Computed values

r2SCAN+rVV10 gives the (100) surface of Zn3Sr [C2/m] (15.2 Å film) a density of states N(E) averaged over approximately EF ± 0.4 eV of 0.494 states/eV per atom.

LDA gives Al3IrTi [Pm-3m] a density of states N(E) averaged over approximately EF ± 0.4 eV of 0.936 states/eV per atom and a highest spin magnetic moment among all atomic sites of 0.000 μB.